| crystal | space group | case | functional | remark | result |
|---|---|---|---|---|---|
| RbPrO2 (10-14) surface | R-3m | - | r²SCAN | - | surface energy 0.54 J/m² |
| HgCd7Ga8P8S8 | P1 | - | r2SCANh | - | volume 22.4 Å³ per atom |
| NaAg7Ta4Nb4O24 | I4mm | (105) surface | r²SCAN | may be polar | surface energy 1.11 J/m² |
| Ag2SnSeS2 | Imm2 | start: HSE06 | G0W0@HSE06 | - | least direct gap by G0W0 from HSE06 0.75 eV; excess of the least direct gap over the band gap by G0W0 from HSE06 0.02 eV |
| TiTe3 | P21/m | - | r2SCAN+rVV10 | - | exfoliation energy without the dispersion term 7.3 meV/Å² |
| Cu2BeSnSe4 | I-4 | - | HSE | - | calculated band gap 1.30 eV |
| CaZr2N3 (102) surface | Pnma | - | r²SCAN | - | work function 1.88 eV |
| SrPd2In | Pnma | - | r2SCAN+rVV10 | - | calculated band gap 0.00 eV |